Simulation summary

1. CdZnTe2 (space group Pmm2, No. 25), +2% biaxial strain in the (001) plane, other dimensions held: DFT-LDA calculated bandgap 0.8 eV
2. TaPd2Cu (space group I4/mmm, No. 139): HISS+SOC average volume per atom 14 A^3/atom
3. Zn4GaSi (space group Pmmm, No. 47): r2SCAN meta-GGA average volume per atom 15 A^3/atom
4. SrMgAu2In2 (space group P-3m1): HSEsol calculated bandgap 0.0 eV
5. CoPtH6 (space group R-3): DFT (PBEsol) lowest zone-center optical phonon frequency (negative if imaginary) -160.0 1/cm
6. Sr2CaAl3 (space group P4/mmm, No. 123): SevenNet-0 (machine-learned potential) single-crystal elastic constant C44 18.14 GPa, Poisson's ratio νH in the Hill approximation 0.362
7. Mg7Sn (space group P-6m2): DFT-LDA (remark: doubtful: the k-mesh, or the interpolation on it, may be too coarse) near-Fermi-level density of states (DOS, window half-width ≈ 0.2 eV) 0.471 states/eV per atom
8. Ni4TeS3 (space group Pm), -0.75% uniaxial strain along [100]: r²SCAN+rVV10 longest Te bond length in the first coordination shell 2.602 Å, average transverse strain 0.194 %